DFT results

Q: What does r²SCAN give for iridium dissolved at low concentration in Ni3B (trinickel boride) in Pnma, No. 62 (remark: it replaces Ni; with a chemical potential of -0.1 eV for the replaced atom)?
A: The solution enthalpy referenced to the pure solute element is 0.12 eV.

Q: What does r2SCAN+rVV10 give for palladium dissolved at low concentration in 1T-titanium(IV) selenide (remark: it replaces Ti; with a chemical potential of -3.91 eV for the replaced atom)?
A: The solution enthalpy referenced to the pure solute element is -0.54 eV.

Task: estimate the r²SCAN result for bismuth dissolved at low concentration in Al1 O1 Ti2 in P6_3/mmc, No. 194 (remark: it replaces Al; with a chemical potential of -0.72 eV for the replaced atom).
Answer: solution enthalpy referenced to the pure solute element 0.66 eV

Q: What does r²SCAN give for a dilute Ga solute in ZrSiSe in P4/nmm (remark: it replaces Si; with a chemical potential of -0.46 eV for the replaced atom)?
A: The solution enthalpy referenced to the pure solute element is -0.17 eV.